WC predicts that an As1 Na1 Sr1(101̄0) slab (#189) (6.7 Å thick) has an electron affinity χ of 1.9 eV.
DFT-PBE predicts that ordered Mg₀.₅Zn₀.₅O (#115) has a G_Hill of 43.89 GPa, a Young's modulus (Voigt–Reuss–Hill average) of 117.6 GPa and a ΔE_mix vs. F4̄3m ZnO and F4̄3m MgO of -13.71 meV/atom.
r2SCAN+rVV10 gives a neutral B vacancy in alpha-MoB2 (P6/mmm) (24-atom cell) a D(E) averaged from about 0.4 eV below to about 0.4 eV above EF of 0.435 states/eV per atom.
MACE-MPA-0 (machine-learned potential) predicts that Cs1 H6 K1 O6 Sn1 (#146) has a formation energy from the elements of -1.5 eV/atom.